DFT results

crystal & symmetry & method & result \\
\hline
tetragonal SbF₅ & I4/m & r2SCAN+rVV10 & m_n* parallel to the (001) plane 0.94 m₀; electron mass parallel to the c-axis 0.67 m₀ \\
orthorhombic BaMgAl & Pnma & r2SCAN & hyperbolic window width 0.00 eV; average interband ε₂ between 800 and 2500 nm 24 \\
Ba2Ag4Ga3Ge & P-4m2 & r2SCAN & number of electrons in occupied 4p states per Ga atom 2.5; mean energy of the filled gallium 4p states measured from the Fermi level -2.22 eV; number of electrons in occupied 4s states per Ge atom 1.7; mean energy of the filled germanium 4s states measured from the Fermi level -8.07 eV; number of electrons in occupied 4p states per Ge atom 3.2; mean energy of the filled germanium 4p states measured from the Fermi level -2.26 eV \\
Ti2TeS2 & P21/m & r2SCAN & volume per atom 20.3 Å^3/atom \\
CaCu2AlSi & Imm2 & r2SCAN & plasma frequency ω_p 5.51 eV; Fermi-surface rms average of v_F 7.19 ×10⁵ m/s; resistivity–mean free path product (ρλ) 12.2 ×10⁻¹⁶ Ω m²; minimum unscreened plasma frequency 4.69 eV; maximum Drude plasma frequency 6.34 eV; resistivity scaling figure of merit ρλ for the best axis 10.5 ×10⁻¹⁶ Ω m² \\
K2HgSnPo4 & I-42m & r2SCAN+rVV10 shifted to the HSE06 gap & ordinary refractive index at 589 nm 3.40; refractive index along the c axis at 589 nm 5.17 \\
orthorhombic NaGaSiS₄ & Cmcm & r2SCAN & convex hull distance ΔE_hull 40 meV atom⁻¹; cohesive energy E_c 3.88 eV per atom; ρ 2.65 g/cm³ \\
monoclinic Pd₆AgAu₅ & P2/m & r2SCAN & orbital-resolved DOS at E_F for Pd 4d (eV⁻¹ per Pd atom) 0.62; orbital-resolved DOS at E_F for Ag 4d (eV⁻¹ per Ag atom) 0.058; orbital-resolved DOS at E_F for Au 5d (eV⁻¹ per Au atom) 0.14 \\
monoclinic Sc₂(SeO₄)₃ & P2₁/c & r2SCAN & m_e* 1.70 m₀ \\
hexagonal TiPtAl & P6̄2c & r2SCAN & DOS at the Fermi level 0.43 per eV per atom \\
orthorhombic NaAuUS₃ & Cmcm & r2SCAN & E(VB) − E(VB−1) in the spin channel of the valence-band maximum 0.00 eV \\
CaYBi & I4/mmm & r2SCAN+rVV10 & V_zz(Ca) -2.02 ×10²¹ V/m²; calcium electric field gradient (EFG) asymmetry parameter 0.00; magnitude of the Ca quadrupole coupling constant 1.99 MHz; highest Ca NQR frequency 0.427 MHz; V_zz(Y) -5.93 ×10²¹ V/m²; yttrium electric field gradient (EFG) asymmetry parameter 0.13 \\